Simulation summary

- amorphous Al2O3 surface bearing 7.2 OH groups per nm², reaction AcOH → OAc* + H* (by O-H scission; AcOH = acetic acid), simulation cell cross-section 1.11 nm²: r2SCAN+rVV10 (remark: one patch of a glass that a learned potential made; the slab has a lower form) QTAIM charge of the reacting Al atom at the transition state 2.60 e, QTAIM charge of the reacting H atom at the transition state 0.63 e
- α-cristobalite SiO2(101) terminated by 4.9 non-geminal single silanol groups per nm², reaction O-AlMe(OiPr)* + H → O-AlMe* + iPrOH (ligand's removal by a hydrogen atom; following O-H* + AlMe2(OiPr) → O-AlMe(OiPr)* + CH4; the grafted Al is bonded to one O and one OH of the surface), periodic surface cell, 1.63 nm²: r2SCAN+rVV10 qB(reacting Al, TS) 2.00 e, qB(reacting O, TS) -1.25 e, qB(reacting H, TS) 0.41 e